Formula & Case & Theory & Remark & Result \\
\hline
AA-stacked parallel bilayer of GaSe (AbbA AbbA) & under +4% biaxial strain, stacking listed bottom to top, anions in uppercase & HSE06-D3(BJ) on r2SCAN+rVV10 geometries & not checked against measurements; sensitive to the layer spacing, which this method didn't relax & E − E(AbbA BccB) 122.43 meV per unit cell \\
bilayer of GaSe-type GaInS2 (S-Ga-In-S from the bottom) with its upper layer shifted 7/12 of the cell's long diagonal from AbbA AbbA stacking & sites lettered from the bottom, anions in capitals, AbbA BccB is at 1/3 & r2SCAN+rVV10 & not checked against measurements & E − E(AbbA BccB) 11.24 meV per unit cell; vertical distance between the nearest atomic planes of adjacent layers 3.173 Å; ΔV (top vacuum − bottom vacuum) -783.9 mV \\